Ti₂Ru₄NiAl₃ (P4mm) / PET-OMat-S (machine-learned potential) / V/N 13.8 Å3/atom
ScAgSe₂ (P3m1) / DFT (PBEsol) / directional harmonic mean hole mass ⟨1/m_h*⟩⁻¹ 0.304 m0 / modulus of rigidity (Hill average) 17.38 GPa / isotropic Young's modulus in the Voigt–Reuss–Hill (VRH) scheme 48.03 GPa / elastic tensor component C11 93.61 GPa / elastic tensor component C12 46.48 GPa